Compound & Symmetry & Method & Result \\
\hline
Be2 Ir1 Rh1 & No. 139 & r²SCAN & mass density 12.17 g/cm^3; formation energy with respect to competing phases -3 meV atom⁻¹; cohesive energy per atom 5.65 eV per atom; density of states at the Fermi energy 0.61 per eV per atom \\
ArC6 & Im-3m & GGA-PBE & formation energy per atom 1.25 eV per atom \\
K2NiF4-type K2CoF4 & I4/mmm & r2SCAN+U & maximum local moment m$_{max}$ 2.62 μB; saturation magnetization 0.00 T; energy advantage of parallel spin alignment over the best alternative arrangement -36 meV per magnetic atom \\
Pb1 Pt1 Ti1 & No. 216 & r²SCAN & formation energy per atom -0.62 eV per atom \\